formula	case	theory	remark	result
2 QL α-In2Se3 film (AcBbA BcCaB from bottom to top, four-coordinate sides face to face)	biaxial strain ε = +4%, site order: bottom to top, uppercase = anion	optB86b-vdW	not checked against measurements	E_v vs. top-surface vacuum level -6.597 eV; energy of the conduction band bottom with the top-side vacuum level set to zero -6.206 eV
0°-aligned BN/BN bilayer (bottom layer Ab, top layer Bc)	biaxial strain ε = -1%, site order: bottom to top, uppercase = anion	HSE06 on r²SCAN+rVV10 geometries	not checked against measurements	absolute K-point VBM position (referenced to the vacuum above) -6.474 eV; layer-projected weight of the valence band maximum (VBM) on layer 1 from the bottom 100 %; layer-projected weight of the valence band maximum (VBM) on layer 2 from the bottom 0.00 %
parallel bilayer of CdI2-type ZnCl2 on H-MoTe2 in AbA CaB stacking	stacking notation starts at the bottom, capitals mark anions, common in-plane lattice imposed on the layers	rev-vdW-DF2	not checked against measurements	E_v vs. top-surface vacuum level -4.950 eV; energy of the conduction band bottom with the top-side vacuum level set to zero -3.831 eV
stack of MoS2, MoS2 and WS2 (bottom to top) in AbA BaB CbC stacking	stacking notation starts at the bottom, capitals mark anions, common in-plane lattice imposed on the layers	r²SCAN+rVV10	not checked against measurements	Γ-point valence band edge referenced to the upper vacuum level -5.485 eV; layer-projected weight of the valence band maximum (VBM) on layer 1 from the bottom 15 %; layer-projected weight of the valence band maximum (VBM) on layer 2 from the bottom 54 %; layer-projected weight of the valence band maximum (VBM) on layer 3 from the bottom 31 %; K-valley conduction band edge E_c relative to the vacuum level on the upper side -4.307 eV; wavefunction weight on layer 1 from the bottom at the conduction band edge E_c 0.00 %
parallel bilayer of GaS on H-MoTe2 in AbA BccB stacking	stacking notation starts at the bottom, capitals mark anions, common in-plane lattice imposed on the layers	rev-vdW-DF2 with spin-orbit coupling	not checked against measurements	absolute K-point VBM position (referenced to the vacuum above) -5.047 eV; layer-projected weight of the valence band maximum (VBM) on layer 1 from the bottom 100 %; layer-projected weight of the valence band maximum (VBM) on layer 2 from the bottom 0.00 %; K-valley conduction band edge E_c relative to the vacuum level on the upper side -4.114 eV; wavefunction weight on layer 1 from the bottom at the conduction band edge E_c 100 %; wavefunction weight on layer 2 from the bottom at the conduction band edge E_c 0.00 %
4-layer stack of InSe in AbbA BaaB AbbA BaaB stacking	site letters run upward through the stack, cations lowercase and anions uppercase	HSE06 on r²SCAN+rVV10 geometries	not checked against measurements	E_VBM − E_vac (top-side vacuum, k at 0.11 of Γ→K) -5.957 eV; layer-projected weight of the valence band maximum (VBM) on layer 1 from the bottom 15 %; layer-projected weight of the valence band maximum (VBM) on layer 2 from the bottom 35 %; layer-projected weight of the valence band maximum (VBM) on layer 3 from the bottom 35 %; layer-projected weight of the valence band maximum (VBM) on layer 4 from the bottom 15 %; energy of the conduction band bottom at the zone centre with the top-side vacuum level set to zero -4.421 eV
single-layer HfS2 stacked on polar single-layer CuInP2S6	√3×√3/1×1 supercell, twist angle 30°, polar layer strained to match, its polarization pointing away from HfS2, which is on its Cu-free side	rev-vdW-DF2 with spin-orbit coupling	not checked against measurements	valence band maximum relative to the vacuum above (at Γ in the supercell's folded zone) -6.455 eV; layer-projected weight of the valence band maximum (VBM) on layer 1 from the bottom 1 %; layer-projected weight of the valence band maximum (VBM) on layer 2 from the bottom 99 %; conduction band minimum relative to the vacuum above (at M in the supercell's folded zone) -5.357 eV; wavefunction weight on layer 1 from the bottom at the conduction band edge E_c 2 %; wavefunction weight on layer 2 from the bottom at the conduction band edge E_c 98 %
AbC BaC-stacked antiparallel heterobilayer of SnSe2 on ZrSe2	stacking notation starts at the bottom, capitals mark anions, common in-plane lattice imposed on the layers	HSE06 on r²SCAN+rVV10 geometries	not checked against measurements	Γ-point valence band edge referenced to the upper vacuum level -6.266 eV; layer-projected weight of the valence band maximum (VBM) on layer 1 from the bottom 99 %; layer-projected weight of the valence band maximum (VBM) on layer 2 from the bottom 1 %; conduction band minimum at M relative to the top vacuum level -5.150 eV; wavefunction weight on layer 1 from the bottom at the conduction band edge E_c 52 %; wavefunction weight on layer 2 from the bottom at the conduction band edge E_c 48 %
parallel vdW bilayer with the lower WSe2 layer on AbA sites and the upper MoSe2 layer on BcB sites	stacking notation starts at the bottom, capitals mark anions, common in-plane lattice imposed on the layers	r²SCAN+rVV10	not checked against measurements	Γ-point valence band edge referenced to the upper vacuum level -5.338 eV; layer-projected weight of the valence band maximum (VBM) on layer 1 from the bottom 56 %; layer-projected weight of the valence band maximum (VBM) on layer 2 from the bottom 44 %; K-valley conduction band edge E_c relative to the vacuum level on the upper side -4.006 eV; wavefunction weight on layer 1 from the bottom at the conduction band edge E_c 0.00 %; wavefunction weight on layer 2 from the bottom at the conduction band edge E_c 100 %
5-layer stack of WSe2 in AbA CaC AbA CaC AcA stacking	site letters run upward through the stack, cations lowercase and anions uppercase	r²SCAN+rVV10	not checked against measurements	Γ-point valence band edge referenced to the upper vacuum level -5.043 eV; layer-projected weight of the valence band maximum (VBM) on layer 1 from the bottom 6 %; layer-projected weight of the valence band maximum (VBM) on layer 2 from the bottom 26 %; layer-projected weight of the valence band maximum (VBM) on layer 3 from the bottom 41 %; layer-projected weight of the valence band maximum (VBM) on layer 4 from the bottom 23 %; layer-projected weight of the valence band maximum (VBM) on layer 5 from the bottom 4 %
BN/Al2Se3 heterobilayer with polar α-In2Se3-type Al2Se3	√7×√7 on √3×√3 cells, rotated by 11°, the polar layer strained to fit, the polar layer's dipole towards BN, which lies on its fourfold side	rev-vdW-DF2 with spin-orbit coupling	not checked against measurements	valence band maximum relative to the vacuum above (at Γ in the supercell's folded zone) -4.910 eV; layer-projected weight of the valence band maximum (VBM) on layer 1 from the bottom 100 %; layer-projected weight of the valence band maximum (VBM) on layer 2 from the bottom 0.00 %; vacuum-aligned CBM (top-surface vacuum, supercell Γ) -3.322 eV; wavefunction weight on layer 1 from the bottom at the conduction band edge E_c 99 %; wavefunction weight on layer 2 from the bottom at the conduction band edge E_c 1 %
monolayer of PtS2 stacked on an identically oriented HfS2 monolayer in the AbC AbC arrangement	stacking notation starts at the bottom, capitals mark anions, common in-plane lattice imposed on the layers	DFT-LDA	not checked against measurements	E_v vs. top-surface vacuum level -6.233 eV; energy of the conduction band bottom with the top-side vacuum level set to zero -5.638 eV